Calculated properties

* H2N–Si–CH2–Si(O)–H dimers at +1.5% strain: GGA-PBE strain plus steric repulsion energy 0.99 eV per dimer
* oxygen-bridged dimer H-Si(O)(O)-O-Si-OH strained by +0.5%: GGA-PBE strain plus steric repulsion energy 0.20 eV per dimer, ionization potential 4.50 eV
* HO–Si–O–Si–CN dimer under −1% strain: GGA-PBE strain plus steric repulsion energy 0.11 eV per dimer, ionization potential 6.59 eV
* H3CO–Si(O)(O)–Si(O)–CH3 dimers at +0.5% strain: GGA-PBE strain plus steric repulsion energy 1.77 eV per dimer
* NC–Si–S–Si–F surface dimer under +1.5% strain: GGA-PBE strain plus steric repulsion energy 0.62 eV per dimer
* H2N–Si(O)(O)–NH–Si(O)–OH dimers: GGA-PBE strain plus steric repulsion energy 0.90 eV per dimer, ionization potential 4.17 eV
* H2N–Si–S–Si(O)–OCH3 dimers at −1% strain: GGA-PBE strain plus steric repulsion energy 1.07 eV per dimer, ionization potential 3.88 eV
* +0.5% strained surface of HS–Si(O)–NH–Si–Cl dimers: GGA-PBE strain plus steric repulsion energy 0.93 eV per dimer
* CH2-bridged HO–Si(NH)–CH2–Si–NH2 dimer unit: GGA-PBE strain plus steric repulsion energy 1.38 eV per dimer
* +1% strained Br–Si(O)–O–Si–H surface dimer: GGA-PBE strain plus steric repulsion energy 0.72 eV per dimer, ionization potential 5.31 eV
* F–Si(O)–Si–H dimers at +1% strain: GGA-PBE strain plus steric repulsion energy 0.85 eV per dimer, ionization potential 5.69 eV
* Si–O–Si(O) dimer terminated by H2N (left) and F (right) and strained by +0.5%: GGA-PBE strain plus steric repulsion energy 0.28 eV per dimer, ionization potential 5.27 eV
* H–Si–S–Si–OCH3 dimer configuration under −2% strain: GGA-PBE strain plus steric repulsion energy 0.30 eV per dimer, ionization potential 4.20 eV
* HO–Si–NH–Si(NH)–OCH3 dimers at −2% strain: GGA-PBE strain plus steric repulsion energy 0.84 eV per dimer, ionization potential 3.37 eV
* HO-Si-CH2-Si-NH2 dimer configuration (strain ε = +1%): GGA-PBE strain plus steric repulsion energy 0.10 eV per dimer, ionization potential 3.92 eV
* surface with H–Si(NH)–Si–F dimers under +0.5% strain: GGA-PBE strain plus steric repulsion energy 1.24 eV per dimer, ionization potential 5.04 eV